Calculated properties

When monoclinic Ni$_3$Pt$_2$Ga$_2$ (C2/m) is calculated with DFT-r2SCAN (remark: metallic, and in good metals electrons carry most of the heat), the Pugh's ductility index (B/G) is 3.45, the compressional wave velocity is 4.55 km/s, the shear sound velocity is 2.08 km/s, the average elastic wave velocity v$_m$ is 2.35 km/s, the T$_{Debye}$ is 297 K and the κ$_{min}$ is 0.88 W/m·K.

We ran DFT-r2SCAN on cubic Co$_7$Ir (Fm$\bar{3}$m) and found that its logarithmic volume derivative of the magnetic moment is 0.57 and its inverse volume compressibility is 209 GPa.

We ran DFT-r2SCAN on SmPdSn (Pnma) and found that its 5p-projected electron count per Sn site in the occupied bands is 3.0 and its Sn 5p-band center vs. E$_F$ (occupied states) is -2.42 eV.

We ran DFT-r2SCAN on hexagonal Zr$_3$Al$_3$C$_5$ (P6$_3$/mmc) and found that its 11 component of the elastic stiffness tensor in Voigt notation is 433 GPa, its 12 component of the elastic stiffness tensor in Voigt notation is 115 GPa, its 13 component of the elastic stiffness tensor in Voigt notation is 94.4 GPa, its 33 component of the elastic stiffness tensor in Voigt notation is 382 GPa and its 44 component of the elastic stiffness tensor in Voigt notation is 178 GPa.

When tetragonal MnSnO$_4$ (I4$_1$md) is calculated with DFT-HSE06, the highest Mn on-site moment magnitude within atom-centered spheres is 2.64 μ_B.

When rhombohedral Ca$_2$Pd$_3$Ga (R$\bar{3}$m) is calculated with DFT-r2SCAN, the E$_{form}$ is -0.8 eV/atom.

We ran r²SCAN+rVV10 on trigonal InZrSe$_2$ (P$\bar{3}$m1) and found that its Zr–Se nearest-neighbor distance is 2.71 angstrom and its In–Se nearest-neighbor distance is 3.31 angstrom.

When KBaGaF6 (P312) is calculated with DFT-HSE06, the calculated energy band gap is 8.2 eV.